DFT results

Formula & Method & Remark & RI at 1550 nm \\
\hline
glassy Se-As (17 at.% As, balance Se) & r²SCAN with HSE06's shift & a learned potential made the glass & 2.740 \\
glassy Te-As (13 at.% As, balance Te) & r²SCAN with HSE06's shift & a learned potential made the glass & 4.903 \\
amorphous Ge34Sn13Se53 & r²SCAN with HSE06's shift & a learned potential made the glass & 3.437 \\
glassy Sb3S2 & r²SCAN with HSE06's shift & a learned potential made the glass & 4.205 \\
amorphous Si15Ge5Se80 & r²SCAN with HSE06's shift & a learned potential made the glass & 2.294 \\
glassy Se-Sb-Ge (35 at.% Sb and 7 at.% Ge, balance Se) & r²SCAN with HSE06's shift & a learned potential made the glass & 3.244 \\
glassy Te-Sb-Se (29 at.% Sb and 8 at.% Se, balance Te) & r²SCAN with HSE06's shift & a learned potential made the glass & 4.816 \\
amorphous Si17Te67Se16 & r²SCAN with HSE06's shift & a learned potential made the glass & 3.738 \\
glassy Se-Ge-Ga (39 at.% Ge and 21 at.% Ga, balance Se) & r²SCAN with HSE06's shift & a learned potential made the glass & 3.848 \\
glassy Se-Ga-S (9 at.% Ga and 9 at.% S, balance Se) & r²SCAN with HSE06's shift & a learned potential made the glass & 2.682 \\
glassy Se-Ge-In-As (19 at.% Ge, 16 at.% In and 5 at.% As, balance Se) & r²SCAN with HSE06's shift & a learned potential made the glass & 2.796 \\
glassy S-Ge-Se-As (30 at.% Ge, 26 at.% Se and 13 at.% As, balance S) & r²SCAN with HSE06's shift & a learned potential made the glass & 2.596 \\
amorphous As25Ga13Se62 & r²SCAN with HSE06's shift & a learned potential made the glass & 2.867 \\
glassy Te-Se-Ge (14 at.% Se and 5 at.% Ge, balance Te) & r²SCAN with HSE06's shift & a learned potential made the glass & 4.759 \\
glassy Te-Ge-Sb-Se (25 at.% Ge, 25 at.% Sb and 24 at.% Se, balance Te) & r²SCAN with HSE06's shift & a learned potential made the glass & 4.489 \\
glassy S-Se-Ge-As (25 at.% Se, 24 at.% Ge and 22 at.% As, balance S) & r²SCAN with HSE06's shift & a learned potential made the glass & 2.596 \\
glassy Te-As-Ge (22 at.% As and 12 at.% Ge, balance Te) & r²SCAN with HSE06's shift & a learned potential made the glass & 4.324 \\
glassy Se-Ge-In (8 at.% Ge and 5 at.% In, balance Se) & r²SCAN with HSE06's shift & a learned potential made the glass & 2.676 \\
glassy Se-As (6 at.% As, balance Se) & r²SCAN with HSE06's shift & a learned potential made the glass & 2.702 \\
glassy Te-Ge-Se (30 at.% Ge and 27 at.% Se, balance Te) & r²SCAN with HSE06's shift & a learned potential made the glass & 3.730 \\
amorphous As31Ge28Se25Te16 & r²SCAN with HSE06's shift & a learned potential made the glass & 3.686 \\
glassy Se-S-Ge (27 at.% S and 16 at.% Ge, balance Se) & r²SCAN with HSE06's shift & a learned potential made the glass & 2.355 \\
glassy Sb-Se (49 at.% Se, balance Sb) & r²SCAN with HSE06's shift & a learned potential made the glass & 4.108 \\
glassy Se-Ge-Te-As (27 at.% Ge, 27 at.% Te and 6 at.% As, balance Se) & r²SCAN with HSE06's shift & a learned potential made the glass & 3.211 \\